Simulation summary

Within PBEsol+D3(BJ), Al substituting for In in BaAg3In4 (P4/mmm) (25% Al) is found to have a density of states within about 0.4 eV of the Fermi level of 0.444 states/eV per atom.
Ta12VMo11C4N12 (I4mm) was studied in optB88-vdW, where its density of states within about 0.4 eV of the Fermi level equals 0.444 states/eV per atom.
Mn_Co in Sr2CoTaO6 (strontium cobalt tantalum oxide) (Fm-3m) (1 in 4) was studied in r²SCAN+rVV10 (remark: doubtful), where its substitution energy equals -0.67 eV.
A (101)-oriented surface of NbCrN (niobium chromium nitride) (P4/nmm) (11.1 Å film) was studied in MS1, where its work function equals 4.15 eV.